DFT results

La3Pd2Ge2 (Immm) was studied in vdW-DF-cx, where its computed band gap equals 0.00 eV. MoIrCo (P2$_{1}$/m, #11) was studied in AM05, where its computed band gap equals 0.00 eV. Within HISS, Lu$_{2}$Br$_{5}$ (P2$_{1}$/m, #11) (-1.5% axial strain in the [010] direction) is found to have a computed band gap of 0.00 eV. YAuO2 (P63/mmc) (+3% uniaxial strain along [11-20]) was studied in HSE06@PBE, where its computed band gap equals 3.25 eV. Within HSE06+D3, In$_{4}$Ga$_{2}$Se$_{5}$S (P3m1, #156) (ε = +2.4% along [1$\bar{1}$00], all other strain components zero) (remark: doubtful: a control may not isolate what it is meant to, or may not be quite as described) is found to have a computed band gap of 1.13 eV. La$_{9}$Mn$_{2}$Sn$_{3}$ (P$\bar{3}$m1, #164) was studied in BLYP, where its computed band gap equals 0.00 eV. Within LDA, AgNiI$_{4}$ (C2, #5) is found to have a computed band gap of 0.00 eV. Within r2SCAN+D3(BJ), C$_{18}$H$_{14}$O$_{2}$Se$_{2}$ (P$\bar{1}$, #2) (-1.5% isotropic strain within the (001) plane) is found to have a computed band gap of 0.68 eV. ordered Hf$_{0.5}$Zr$_{0.5}$SiC$_{2}$ (P3m1, #156) (+4.5% isotropic strain within the (0001) plane) was studied in LDA, where its computed band gap equals 1.07 eV. Ga$_{5}$H$_{9}$ (I4mm, #107) (under 0.5 GPa pressure) was studied in r2SCAN+D3(BJ), where its computed band gap equals 2.55 eV. SrLi$_{2}$S$_{2}$ (I4$_{1}$/amd, #141) was studied in GW (G0W0@r2SCAN), where its computed band gap equals 4.77 eV. Within GW (G0W0@r2SCAN), TlCu$_{2}$InCl$_{6}$ (R$\bar{3}$, #148) is found to have a computed band gap of 2.76 eV. Y2Pt4MgGa (P-3m1) was studied in OFR2, where its computed band gap equals 0.00 eV. Pt$_{2}$Ni$_{2}$CuRu$_{3}$ (I4mm, #107) was studied in HSE06, where its computed band gap equals 0.00 eV. ordered Sn$_{0.5}$Ge$_{0.5}$S$_{0.5}$Te$_{0.5}$ (Pm, #6) (-1.5% axial strain in the [010] direction) was studied in TPSS, where its computed band gap equals 0.36 eV. Within GW (G0W0@r2SCAN), SrSO (Imm2, #44) is found to have a computed band gap of 3.52 eV. Cu$_{12}$Zn$_{3}$Sn (P4/mmm, #123) (under 8 GPa pressure) was studied in r2SCAN, where its computed band gap equals 0.00 eV. ZrTa$_{2}$Ti$_{3}$Ge$_{2}$Si (Amm2, #38) was studied in vdW-DF-cx, where its computed band gap equals 0.00 eV. Within HSE06, RuP (Immm) is found to have a computed band gap of 0.00 eV. HfCo$_{4}$Al$_{5}$ (P4/mmm, #123) was studied in HSE06, where its computed band gap equals 0.00 eV. Na$_{3}$ScCl$_{6}$ (R$\bar{3}$, #148) was studied in DD-RSH-CAM, where its computed band gap equals 8.29 eV. Within HSE12s, C$_{4}$MnNS$_{5}$ (C2/c, #15) is found to have a computed band gap of 1.85 eV. In the lab, unstrained CrSi2 (C40, P6222) shows a band gap of 0.35 eV (thermal gap, resistivity and Hall effect). C40 CrSi$_{2}$ (P6$_{2}$22, #180) (-0.75% isotropic strain within the (0001) plane) was studied in LC-ωPBE, where its computed band gap equals 5.90 eV. Within r2SCAN+D3(BJ), NbPt$_{2}$SSe$_{5}$ (P3m1, #156) (under 2 GPa pressure) is found to have a computed band gap of 0.00 eV.